Computed values

[r²SCAN] NiPd3Al4 in P4/mmm, no. 123: 3d orbital population per Ni atom (occupied states) = 9.0, Ni 3d-band center vs. EF (occupied states) = -2.25 eV, 4d orbital population per Pd atom (occupied states) = 9.4, Pd 4d-band center vs. EF (occupied states) = -4.19 eV, 3p orbital population per Al atom (occupied states) = 2.2, Al 3p-band center vs. EF (occupied states) = -4.40 eV
[r2SCAN+rVV10] C5H5BO4 in P21/c: 2p orbital population per O atom (occupied states) = 4.6, mean energy of the filled oxygen 2p states measured from the valence band edge = -4.73 eV
[r2SCAN+rVV10] C4H6ClLiO6 in P-1, no. 2: 3p orbital population per Cl atom (occupied states) = 1.4, mean energy of the filled chlorine 3p states measured from the valence band edge = -7.08 eV
[r²SCAN] La5AgAl4 in P4/mmm, no. 123: 5d orbital population per La atom (occupied states) = 2.3, La 5d-band center vs. EF (occupied states) = -1.82 eV, 4f orbital population per La atom (occupied states) = 0.1, La 4f-band center vs. EF (occupied states) = -1.05 eV, 4d orbital population per Ag atom (occupied states) = 9.8, Ag 4d-band center vs. EF (occupied states) = -4.92 eV
[r2SCAN+rVV10] C6H2NF5 in Cc: 2p orbital population per C atom (occupied states) = 2.3, mean energy of the filled carbon 2p states measured from the valence band edge = -6.40 eV, 1s orbital population per H atom (occupied states) = 0.5, mean energy of the filled hydrogen 1s states measured from the valence band edge = -7.91 eV, 2p orbital population per N atom (occupied states) = 4.1, mean energy of the filled nitrogen 2p states measured from the valence band edge = -5.72 eV
[r2SCAN+rVV10] Ag4I2BrCl in I-42m: 4d orbital population per Ag atom (occupied states) = 9.9, mean energy of the filled silver 4d states measured from the valence band edge = -2.62 eV, 5p orbital population per I atom (occupied states) = 5.4, mean energy of the filled iodine 5p states measured from the valence band edge = -2.39 eV, 4p orbital population per Br atom (occupied states) = 5.6, mean energy of the filled bromine 4p states measured from the valence band edge = -2.67 eV
[r²SCAN] Sc5Ge3C in P6_3/mcm, no. 193: 3d orbital population per Sc atom (occupied states) = 1.8, Sc 3d-band center vs. EF (occupied states) = -2.02 eV, 4s orbital population per Ge atom (occupied states) = 1.5, Ge 4s-band center vs. EF (occupied states) = -8.42 eV, 4p orbital population per Ge atom (occupied states) = 3.3, Ge 4p-band center vs. EF (occupied states) = -2.25 eV
[r²SCAN] TmFe4Ge2 in P42/mnm: 4p orbital population per Ge atom (occupied states) = 3.3, Ge 4p-band center vs. EF (occupied states) = -3.62 eV